Computed values

F substituting for O at the (101) twin boundary in monoclinic HfO2, most stable site, charge +1, one solute atom per 0.82 nm² by r2SCAN meta-GGA (remark: no finite-size charge correction) → shortest F-Hf distance from the solute 2.15 Å, shortest F-O distance from the solute 2.39 Å, Bader charge of the F solute -0.81 e, Voronoi volume of the F solute 13.6 Å³